- Mg3MnTe4 [P-4m2, No. 115]: r2SCAN meta-GGA phonon MFP at 50% of cumulative κ_L at 300 K from the Boltzmann transport equation with r2SCAN 176.9 nm, proportion of heat-carrying phonon scattering due to four-phonon interactions in an r2SCAN BTE calculation at 300 K 19.3 %
- La2O5Zr [Pnma, No. 62]: HSE06 hybrid DFT lattice thermal conductivity along the a axis at 300 K from the Boltzmann transport equation with HSE06 3.09 W m⁻¹ K⁻¹, phononic thermal conductivity κ_ph parallel to the crystallographic b axis at 300 K from the BTE at the HSE06 level 4.08 W m⁻¹ K⁻¹, HSE06 lattice thermal conductivity κ_lat in the c direction at 300 K from the phonon Boltzmann equation 3.22 W m⁻¹ K⁻¹, mean free path above which phonons carry half of the heat at 300 K (Boltzmann transport, HSE06) 18.4 nm, Tr(κ_L)/3 of the isotope-pure crystal at 300 K from the phonon Boltzmann equation with HSE06 3.48 W m⁻¹ K⁻¹, HSE06 four-phonon scattering fraction for heat-carrying modes at 300 K 5.2 %
- LaMoN3 [C2/c, No. 15]: HSE06 hybrid DFT calculated direct band gap 3.22 eV, density ρ 5.65 g/cm3, formation energy with respect to competing phases 15 meV per atom
- palmierite-type Ba3Nb2O8 [R-3m, No. 166]: HSE06, on the structure from r2SCAN, of the electrons alone, at long wavelengths refractive index from the HSE06 hybrid functional 1.852, HSE06 birefringence 0.031
- ordered Cs0.5Na0.5O [P6_3/mmc, No. 194]: r2SCANh high-frequency dielectric constant 2.80, min ω_opt(Γ) 39 cm⁻¹, highest zone-centre phonon wavenumber with the longitudinal-optical (LO) correction 848 cm⁻¹
- In4LiSr [Cmcm, No. 63], (150) face: r2SCAN meta-GGA vacuum work function 3.47 eV
- ZnAl2GeN4 [Pmn21]: HSE06 hybrid DFT calculated band-gap energy 4.42 eV
- AsBePSi [Cc, No. 9]: r2SCAN meta-GGA highest principal lattice thermal conductivity (LTC) at 300 K from an r2SCAN phonon BTE calculation 80.23 W m⁻¹ K⁻¹
- BeO2Zn [Pna2_1, No. 33]: r2SCAN meta-GGA density ρ 4.89 g/cm3, formation energy with respect to competing phases 27 meV per atom, crystal binding energy relative to isolated atoms 4.99 eV atom⁻¹
- KSbSn [P6_3mc, No. 186], temperature: 600, bands: hse06, doping: 19: Boltzmann transport at a constant relaxation time (r2SCAN's bands fitted to HSE06's, with spin-orbit coupling) S (n_e = 10¹⁹ cm⁻³, T = 600 K, constant τ) -374 μV K⁻¹, electron conductivity effective mass at 600 K and a carrier concentration of 10¹⁹ cm⁻³ 0.25 m0, n-type complexity factor N_v*K* at 600 K and n = 10¹⁹ cm⁻³ 7.0, power factor S²σ at optimal electron doping at 600 K for a relaxation time of 10 fs 44.0 μW/(cm K²), best-axis power factor S²σ at optimal electron doping at 600 K for a relaxation time of 10 fs 53.2 μW/(cm K²), thermoelectric power factor (PF) anisotropy ratio, best/worst axis, with electron doping optimized for the best axis (T = 600 K) 2.1
- As2BaCu4 [R-3m, No. 166], (0001) face: r2SCAN+rVV10 surface energy σ 1.07 J m⁻²
- orthorhombic copper zinc silicon sulfide: r2SCANh static dielectric constant ε_0 8.3
- defect chalcopyrite ZnGa2Te4 [I-4], (103) surface: r2SCAN+rVV10 surface energy σ 0.53 J m⁻²
- Er3Ni6Sn5 [Immm, No. 71], (010) face, spin polarization neglected: r2SCAN meta-GGA surface energy σ 1.19 J m⁻²
- Ag2AsCuTe4 [I-42m, No. 121]: r2SCAN+rVV10 mean atomic volume 29.3 Å³ per atom
- CrLaO6Te [P-31c, No. 163], temperature: 300: HSE06 hybrid DFT (remark: without scattering by spins) lattice thermal conductivity along the most conductive direction at 300 K from the Boltzmann transport equation with HSE06 9.22 W m⁻¹ K⁻¹, Tr(κ_L)/3 of the isotope-pure crystal at 300 K from the phonon Boltzmann equation with HSE06 8.40 W m⁻¹ K⁻¹, lattice thermal conductivity along the a axis at 300 K from the Boltzmann transport equation with HSE06 9.22 W m⁻¹ K⁻¹, phononic thermal conductivity κ_ph parallel to the crystallographic b axis at 300 K from the BTE at the HSE06 level 9.22 W m⁻¹ K⁻¹, HSE06 lattice thermal conductivity κ_lat in the c direction at 300 K from the phonon Boltzmann equation 6.55 W m⁻¹ K⁻¹